Simulation summary

crystal & space group & method & result \\
\hline
Tl2SiTe3 & P-1, No. 2 & r2SCAN with spin-orbit coupling & VBM spin splitting (r2SCAN) 0.000 meV; valence-band-edge Rashba constant calculated with r²SCAN 0.00 eV Å; CB-edge spin splitting Δ_c from r2SCAN 0.000 meV; Rashba coupling strength α_R at the bottom of the conduction band in r2SCAN 0.00 eV Å; valley splitting energy at the top of the valence band with the r2SCAN meta-GGA 0.000 meV \\
sodium molybdenum bromide (Na3Mo2Br9) & P-62m, No. 189 & r2SCAN+rVV10 & cell volume per atom 28 Å³ per atom \\